compound & space group & case & functional & remark & electron effective mass [electron masses] & experiment \\
\hline
orthorhombic B₃N₂P & Imm2, no. 44 & +1.6% uniaxial strain along [100], other dimensions held & PBE & - & 0.33 & - \\
ZnCdSn2O6 & R3 & - & AM05 & - & 0.16 & - \\
ScGaAlN3 & P3m1 & - & WC & - & 0.46 & - \\
tetragonal Li₂SrNb₂O₇ & I4/mmm, no. 139 & - & vdW-DF-C09 & - & 0.40 & - \\
marcasite-type RuP2 & Pnnm & +2% uniaxial strain along [100] & PBEsol & - & 0.61 & - \\
YBi2O4Cl & P4/mmm & +1.5% uniaxial strain along [001] & PBE & - & 0.28 & - \\
cubic LiLu₄AlSe₈ & F-43m, no. 216 & -2.4% biaxial strain in the (110) plane & PBE & - & 0.27 & - \\
1:2 ordered perovskite Ba₃MgNb₂O₉ & - & - & optB86b-vdW & - & 0.77 & - \\
low quartz (SiO₂) & - & - & PBE+D3(BJ) & - & 0.51 & SiO2 (amorphous): electron mass 0.5 m_e (film, tunnelling effective mass, thermally grown thin oxide, Fowler-Nordheim tunnelling) \\
monoclinic Na₄FeO₃ & Cc, no. 9 & +2% uniaxial strain along [001] & PBEsol & - & 0.45 & - \\
rhombohedral Ba₃AsPO₈ & R3m, no. 160 & +4.5% uniaxial strain along [0001], other dimensions held & r2SCAN & - & 0.50 & - \\
MgZn5O6 & P3m1 & - & PBE+D3 & doubtful: the differences between the cells may be largely numerical noise or rounding & 0.20 & - \\